Simulation summary

compound & symmetry & case & theory & remark & result \\
\hline
La3Rh2Pt7 & C2/m & neutral Xe interstitial, 36-atom cell & r²SCAN & - & DOS within ~0.4 eV of E_F 0.686 states/eV per atom \\
TiFeNiAl & F-43m, #216 & - & LDA & - & DOS within ~0.4 eV of E_F 0.772 states/eV per atom; largest on-site spin moment 0.000 Bohr magnetons \\
Ca2PtAu & Fm-3m, #225 & neutral nitrogen in an interstitial position, supercell size: 32 atoms & HSE12s & - & DOS within ~0.4 eV of E_F 0.331 states/eV per atom \\
LuMoO4 & C2/c, #15 & substitutional lanthanum on the lutetium site, substitution level 1/4 & r²SCAN & - & DOS within ~0.4 eV of E_F 0.182 states/eV per atom; spin polarization near the Fermi level 98.10 %; total spin magnetic moment of the cell 4 Bohr magnetons; largest on-site spin moment 0.467 Bohr magnetons \\
MgHfBi & I4/mmm, #139 & substitutional titanium on the hafnium site, substitution level 1/10 & mBEEF & - & DOS within ~0.4 eV of E_F 0.445 states/eV per atom \\
CaAg2Ga2 & I4/mmm, #139 & substitutional cadmium on the gallium site, substitution level 1/18 & r²SCAN+SOC & - & DOS within ~0.4 eV of E_F 0.465 states/eV per atom \\
Cr23C6 & Fm-3m, #225 & substitutional tungsten on the chromium site (12-fold site), substitution level 1/23 & HSE & - & DOS within ~0.4 eV of E_F 0.512 states/eV per atom \\
Ta3W2Mo & Cmmm, #65 & - & r²SCAN & - & DOS within ~0.4 eV of E_F 0.725 states/eV per atom \\
Ti2RuSi2 & P4/mbm, #127 & - & WC & - & DOS within ~0.4 eV of E_F 0.675 states/eV per atom \\
U3As4 & I-43d & Nb substituting for U, 1 in 12 & GGA-PBEsol & - & DOS within ~0.4 eV of E_F 1.976 states/eV per atom; spin polarization near the Fermi level 70.37 %; total spin magnetic moment of the cell 21.44 Bohr magnetons; largest on-site spin moment 1.761 Bohr magnetons \\
TiNbVSn & F-43m, #216 & neutral niobium-on-vanadium antisite, supercell size: 32 atoms & GGA-PBEsol & doubtful: the moment doesn't fit the electron count, so bands are partly filled on this k-mesh & DOS within ~0.4 eV of E_F 0.788 states/eV per atom; spin polarization near the Fermi level -6.27 %; total spin magnetic moment of the cell 1.051 Bohr magnetons; largest on-site spin moment 0.690 Bohr magnetons \\
A15 Nb3Te & - & substitutional arsenic on the niobium site, doped with 2.08% arsenic & HSE & - & DOS within ~0.4 eV of E_F 0.431 states/eV per atom \\
WV3SeTe7 & R3m, #160 & neutral vanadium monovacancy (site 2 of 3), supercell size: 36 atoms & SOGGA & doubtful: the cells may differ in a second way, such as a distortion that only some of them made, so their differences needn't come from the stated change & DOS within ~0.4 eV of E_F 0.513 states/eV per atom; spin polarization near the Fermi level 5.31 %; total spin magnetic moment of the cell 6.238 Bohr magnetons \\
ZrNbSn & I4/mmm, #139 & - & GGA-PBEsol & - & DOS within ~0.4 eV of E_F 0.580 states/eV per atom \\
SnGe6Si & Cm, #8 & neutral tin monovacancy (next to 2 Ge and 2 Si), supercell size: 32 atoms & HSE & - & DOS within ~0.4 eV of E_F 0.116 states/eV per atom \\
Cu2GeS3 & Imm2 & - & vdW-DF2 & - & DOS within ~0.4 eV of E_F 0.143 states/eV per atom \\
Cu2C3S3 & P-1, #2 & - & HSE & doubtful: the average over energy may be far from the value at the Fermi level itself, and can even change the other way & DOS within ~0.4 eV of E_F 0.126 states/eV per atom \\
HfZrTi2As2 & Cmcm & - & LDA (VWN) & - & DOS within ~0.4 eV of E_F 0.608 states/eV per atom \\
Pt5TlP & P4/mmm, #123 & - & HSE & - & DOS within ~0.4 eV of E_F 0.167 states/eV per atom \\
ZrCo3B2 & R-3m, #166 & substitutional niobium on the zirconium site (site 1 of 2), substitution level 1/6 & MS0 & - & DOS within ~0.4 eV of E_F 0.499 states/eV per atom \\
TaNb3Ni2Si4 & Cm, #8 & - & BEEF-vdW & - & DOS within ~0.4 eV of E_F 0.349 states/eV per atom; E_mix (ref. Nb2NiSi2 and Ta2NiSi2, both Immm) -1.422 meV/atom \\
In2Ag4BiSb & Amm2, #38 & - & r²SCAN & - & DOS within ~0.4 eV of E_F 0.352 states/eV per atom \\
Ti4CoCu3 & P4mm, #99 & substitutional silver on the copper site (next to 2 Co, 6 Cu and 6 Ti), substitution level 1/12 & HSE & - & DOS within ~0.4 eV of E_F 0.510 states/eV per atom \\
Ti5NbMo4Co2 & I4/mmm & - & r²SCAN+rVV10 & - & DOS within ~0.4 eV of E_F 0.899 states/eV per atom; spin polarization near the Fermi level 4.02 %; largest on-site spin moment 1.258 Bohr magnetons; E_mix (ref. Ti3Mo2Co and Nb3Mo2Co, both P4/mmm) -39.10 meV/atom \\
Hf3TiAl8 & R3m, #160 & substitutional niobium on the titanium site, substitution level 1/4 & r²SCAN & - & DOS within ~0.4 eV of E_F 0.387 states/eV per atom \\
TaMoSSe3 & P3m1 & Sb substituting for S (next to 3 Mo), 1 in 6 & optB88-vdW & - & DOS within ~0.4 eV of E_F 0.494 states/eV per atom \\
NbPt2 & Immm, #71 & substitutional indium on the platinum site, substitution level 1/18 & LAK & - & DOS within ~0.4 eV of E_F 0.492 states/eV per atom \\
Nb3S4 & P63/m, #176 & substitutional zirconium on the niobium site, substitution level 1/12 & r²SCAN & - & DOS within ~0.4 eV of E_F 0.337 states/eV per atom \\
La3RhAl3Ge2 & P31m, #157 & neutral germanium-on-aluminum antisite, supercell size: 27 atoms & r²SCAN+SOC & - & DOS within ~0.4 eV of E_F 0.411 states/eV per atom \\
Cr3Si-type V3Pt & - & substitutional lead on the platinum site, substitution level 1/8 & r²SCAN+rVV10 & - & DOS within ~0.4 eV of E_F 1.084 states/eV per atom \\
Sn5Se7 & C2/m, #12 & - & r²SCAN & doubtful & DOS within ~0.4 eV of E_F 0.230 states/eV per atom \\
Mn2Au10AlIn & I4/mmm, #139 & - & r²SCAN & - & DOS within ~0.4 eV of E_F 0.338 states/eV per atom; spin polarization near the Fermi level -14.18 %; largest on-site spin moment 4.359 Bohr magnetons \\